DFT results

* cleavage of the Zr-N bond by aqueous F⁻ in the Zr(OH)3-NH2 cluster model of an oxidized Zr nitride surface, 3 additional explicit waters, etchant concentration 1 mol/L, via initial coordination of the entering group to the metal: ωB97M-V/SMD//B3LYP-D4 (remark: this method missed its lab check; includes the metal's uptake of water; the metal may hold too few waters) Gibbs energy of the first transition state relative to the separated reactants (Zr-F forms, 25 °C) -55.5 kJ/mol
* interstitial O in the subsurface of Si-terminated ZrSi2(021), axes c < a < b, the most weakly bound atom of an adsorbed layer of 4.9 O atoms/nm² (3 per cell), with the others left on the surface, most stable site 2.58 to 5.16 Å deep: BEEF-vdW on rescaled rev-vdW-DF2 geometries (remark: the same calculation in rev-vdW-DF2 missed its lab check on pure metals) energy relative to O on the surface 1.90 eV
* aluminium nitride, native nitrogen interstitial, μ_tot(q = -2) = 1 μB, μ_tot(q = -3) = 0 μB: HSE06 (remark: one charge is never the lowest (negative U); such values missed their lab check) relaxation energy (charge -2, from the geometry of charge -3) 1.38 eV, Huang Rhys factor (charge -2, from the geometry of charge -3) 25, effective phonon energy (charge -2, along the -2/-3 configuration coordinate) 52 meV, relaxation energy (charge -3, from the geometry of charge -2) 1.76 eV, Huang Rhys factor (charge -3, from the geometry of charge -2) 26, effective phonon energy (charge -3, along the -2/-3 configuration coordinate) 64 meV
* bare Ge(100), with buckled dimers (p(2×2)), In atom (in C2H6In; bonded to 2 C, and to 2 Ge of the surface) of the adsorbed product of the step InMe3 → InMe2* + Me*, coverage 0.78 per nm²: HSE06 ΔSCF on r²SCAN+rVV10 geometries (remark: not checked against measurements; the product may have lower forms) core-level In 3d5/2 binding-energy shift (relative to In bonded to 3 C in gaseous InMe3) -1.95 eV